## Hf at the coincidence interface of Mo(110) with TiN(001), one solute atom per 0.84 nm², matched at 12:10 surface cells, rotated by 26.2°, TiN strained by -1.9% and -4.1%
r2SCAN results
remark: this method missed its lab check; an idealized interface, with no sites tried inside the TiN; the fracture surfaces are metastable
solute-induced change in the work of separation per solute atom in the Rice-Wang model, solute on the TiN side after fracture (negative = embrittling): 4.15 eV
W_sep(segregated) − W_sep(clean) per unit area, solute on the TiN fracture surface: 0.79 J m-2

## niobium impurity at the (11-22)[1-100] symmetric tilt boundary in hexagonal close-packed ruthenium, one solute atom per 0.95 nm²
PBEsol results
remark: only its sign in r2SCAN was checked against measurements
Rice-Wang strengthening energy per solute atom (positive = strengthening, negative = embrittling), solute in its most stable site on either fracture surface: -0.16 eV

## Cr at the coincidence interface of Ir(111) with Ti-terminated TiN(111), one solute atom per 1.02 nm², matched at 16:13 surface cells, rotated by 13.9°, TiN strained by 0.8% and 0.8%
RPBE results
remark: the same calculation in r2SCAN missed its lab check; an idealized interface, with no sites tried inside the TiN; the conductor would break within itself first
Rice-Wang change in work of separation per solute atom, solute on the Ir fracture surface (negative if embrittling): -0.37 eV

## gold at the coincidence-lattice interface of copper (111) with the tantalum-terminated (0001) face of WC-type TaN, one solute atom per 0.66 nm², matched at 4:3 surface cells, rotated by 30°, TaN strained by -0.6% and -0.6%
PBEsol results
remark: the same calculation in r2SCAN missed its lab check; an idealized interface, with no sites tried inside the TaN; the conductor would break within itself first
solute-induced change in the work of separation per solute atom in the Rice-Wang model, solute on the TaN side after fracture (negative = embrittling): -0.78 eV

## Zn on an Al site at the Σ5 (310)[001] symmetric tilt grain boundary of θ-phase CuAl2, one solute atom per 0.91 nm²
RPBE results
remark: not checked against measurements
Rice-Wang strengthening energy per solute atom (positive = strengthening, negative = embrittling), solute in its most stable site on either fracture surface: -0.24 eV

## manganese on Si sites in the tetragonal MoSi2(110) / Ti-terminated TiN(111) coincidence interface, one solute atom per 0.71 nm², matched at 4:9 surface cells, rotated by 0.1°, TiN strained by 0.9% and 0.6%
PBEsol results
remark: the same calculation in r2SCAN missed its lab check; an idealized interface, with no sites tried inside the TiN; the conductor would break within itself first
solute-induced change in the work of separation per solute atom in the Rice-Wang model, solute on the MoSi2 side after fracture (negative = embrittling): -0.81 eV

## Cu occupying a Si site at the coincidence-site-lattice Σ5 (310)[001] symmetric tilt boundary in fluorite NiSi2, one solute atom per 0.92 nm²
PBEsol results
remark: not checked against measurements; may depend strongly on the coverage; the fracture surfaces are metastable; the cut leaves faces that lie above the crystal's plain ones
Rice-Wang change in work of separation per solute atom, solute left in its as-cleaved position (negative if embrittling): 0.64 eV

## fcc Al Σ3(111)[1-10] symmetrical tilt grain boundary with F solute, one solute atom per 0.83 nm²
r2SCAN results
remark: only its sign was checked against measurements
Rice-Wang strengthening energy per solute atom (positive = strengthening, negative = embrittling), solute in its most stable site on either fracture surface: -1.59 eV
change in the Griffith work of interfacial separation due to the solute (most stable site on either fracture surface): -0.31 J m-2